We ran r2SCAN + spin-orbit coupling on conduction electrons in barium zirconate (No. 167) and found that its thermopower S with 1e+18 carriers/cm³ at 600 K is -634 μV/K, its thermopower S with 1e+19 carriers/cm³ at 600 K is -437 μV/K, its thermopower S with 1e+20 carriers/cm³ at 600 K is -247 μV/K and its thermopower S with 1e+21 carriers/cm³ at 600 K is -98 μV/K.
We ran r2SCAN + spin-orbit coupling on holes in Ag2VO2(PO4) (C2/m) (remark: The holes are so heavy that they may hop rather than move in bands, which the calculation assumes) and found that its thermopower S with 1e+18 carriers/cm³ at 600 K is 786 μV/K, its thermopower S with 1e+19 carriers/cm³ at 600 K is 587 μV/K, its thermopower S with 1e+20 carriers/cm³ at 600 K is 389 μV/K and its thermopower S with 1e+21 carriers/cm³ at 600 K is 193 μV/K.
When holes in Ba2NCl (No. 166) is calculated with HSE06 + spin-orbit coupling, the thermopower S with 1e+18 carriers/cm³ at 600 K is 782 μV/K, the thermopower S with 1e+19 carriers/cm³ at 600 K is 584 μV/K, the thermopower S with 1e+20 carriers/cm³ at 600 K is 386 μV/K and the thermopower S with 1e+21 carriers/cm³ at 600 K is 193 μV/K.
We ran r2SCAN + spin-orbit coupling on conduction electrons in Ag3TaTe4 (No. 215) (remark: The undoped crystal's own electrons and holes change the coefficient by 10 μV/K or more up to 10¹⁸ per cm³ at 900 K, and the second set's often at heavier doping and lower temperature too. Those values hang on the gap, and on giving electrons and holes the same relaxation time. r2SCAN usually makes a gap too narrow. HSE06 gives these bands a gap of 1.75 eV) and found that its thermopower S with 1e+18 carriers/cm³ at 600 K is -692 μV/K, its thermopower S with 1e+19 carriers/cm³ at 600 K is -494 μV/K, its thermopower S with 1e+20 carriers/cm³ at 600 K is -297 μV/K and its thermopower S with 1e+21 carriers/cm³ at 600 K is -107 μV/K.
When electrons in P2Te2O9 (Cc) is calculated with r2SCAN + spin-orbit coupling (remark: The electrons are so heavy that they may hop rather than move in bands, which the calculation assumes), the thermopower S with 1e+18 carriers/cm³ at 600 K is -763 μV/K, the thermopower S with 1e+19 carriers/cm³ at 600 K is -565 μV/K, the thermopower S with 1e+20 carriers/cm³ at 600 K is -366 μV/K and the thermopower S with 1e+21 carriers/cm³ at 600 K is -169 μV/K.
We ran r2SCAN + spin-orbit coupling on holes in Ba3In2O6 (No. 139) and found that its thermopower S with 1e+18 carriers/cm³ at 600 K is 664 μV/K, its thermopower S with 1e+19 carriers/cm³ at 600 K is 466 μV/K, its thermopower S with 1e+20 carriers/cm³ at 600 K is 272 μV/K and its thermopower S with 1e+21 carriers/cm³ at 600 K is 116 μV/K.
We ran HSE06 + spin-orbit coupling on conduction electrons in irarsite (IrAsS) (No. 198) and found that its thermopower S with 1e+18 carriers/cm³ at 600 K is -578 μV/K, its thermopower S with 1e+19 carriers/cm³ at 600 K is -383 μV/K, its thermopower S with 1e+20 carriers/cm³ at 600 K is -217 μV/K and its thermopower S with 1e+21 carriers/cm³ at 600 K is -140 μV/K.
When electrons in Sb2F7 (P21/m) is calculated with r2SCAN + spin-orbit coupling, the thermopower S with 1e+18 carriers/cm³ at 600 K is -724 μV/K, the thermopower S with 1e+19 carriers/cm³ at 600 K is -526 μV/K, the thermopower S with 1e+20 carriers/cm³ at 600 K is -328 μV/K and the thermopower S with 1e+21 carriers/cm³ at 600 K is -133 μV/K.
We ran r2SCAN + spin-orbit coupling on holes in boron nitride (No. 187) and found that its thermopower S with 1e+18 carriers/cm³ at 600 K is 778 μV/K, its thermopower S with 1e+19 carriers/cm³ at 600 K is 579 μV/K, its thermopower S with 1e+20 carriers/cm³ at 600 K is 381 μV/K and its thermopower S with 1e+21 carriers/cm³ at 600 K is 182 μV/K.
We ran HSE06 + spin-orbit coupling on holes in thorium nitride chloride (No. 129) and found that its thermopower S with 1e+18 carriers/cm³ at 600 K is 762 μV/K, its thermopower S with 1e+19 carriers/cm³ at 600 K is 564 μV/K, its thermopower S with 1e+20 carriers/cm³ at 600 K is 366 μV/K and its thermopower S with 1e+21 carriers/cm³ at 600 K is 170 μV/K.
We ran r2SCAN + spin-orbit coupling on conduction electrons in Ba2Ag2HfSe5 (No. 12) (remark: The undoped crystal's own electrons and holes change the coefficient by 10 μV/K or more up to 10¹⁸ per cm³ at 600 K and up to 10¹⁹ at 900 K, and the second set's often at heavier doping and lower temperature too. Those values hang on the gap, and on giving electrons and holes the same relaxation time. r2SCAN usually makes a gap too narrow. HSE06 gives these bands a gap of 0.85 eV) and found that its thermopower S with 1e+18 carriers/cm³ at 600 K is -349 μV/K, its thermopower S with 1e+19 carriers/cm³ at 600 K is -348 μV/K, its thermopower S with 1e+20 carriers/cm³ at 600 K is -167 μV/K and its thermopower S with 1e+21 carriers/cm³ at 600 K is -32 μV/K.
We ran HSE06 + spin-orbit coupling on holes in Ag3WO3F3 (No. 146) and found that its thermopower S with 1e+18 carriers/cm³ at 600 K is 778 μV/K, its thermopower S with 1e+19 carriers/cm³ at 600 K is 579 μV/K, its thermopower S with 1e+20 carriers/cm³ at 600 K is 381 μV/K and its thermopower S with 1e+21 carriers/cm³ at 600 K is 185 μV/K.
When holes in tin monoxide (No. 31) is calculated with r2SCAN + spin-orbit coupling, the thermopower S with 1e+18 carriers/cm³ at 600 K is 628 μV/K, the thermopower S with 1e+19 carriers/cm³ at 600 K is 430 μV/K, the thermopower S with 1e+20 carriers/cm³ at 600 K is 236 μV/K and the thermopower S with 1e+21 carriers/cm³ at 600 K is 83 μV/K.
When holes in Zn4Si2O7(OH)2·H2O (No. 44) is calculated with HSE06 + spin-orbit coupling, the thermopower S with 1e+18 carriers/cm³ at 600 K is 814 μV/K, the thermopower S with 1e+19 carriers/cm³ at 600 K is 616 μV/K, the thermopower S with 1e+20 carriers/cm³ at 600 K is 417 μV/K and the thermopower S with 1e+21 carriers/cm³ at 600 K is 218 μV/K.
We ran r2SCAN + spin-orbit coupling on conduction electrons in BaGeTeO6 (No. 163) and found that its thermopower S with 1e+18 carriers/cm³ at 600 K is -497 μV/K, its thermopower S with 1e+19 carriers/cm³ at 600 K is -302 μV/K and its thermopower S with 1e+20 carriers/cm³ at 600 K is -130 μV/K.
We ran HSE06 + spin-orbit coupling on holes in C10H18O4Pb (No. 2) and found that its thermopower S with 1e+18 carriers/cm³ at 600 K is 695 μV/K, its thermopower S with 1e+19 carriers/cm³ at 600 K is 497 μV/K, its thermopower S with 1e+20 carriers/cm³ at 600 K is 298 μV/K and its thermopower S with 1e+21 carriers/cm³ at 600 K is 96 μV/K.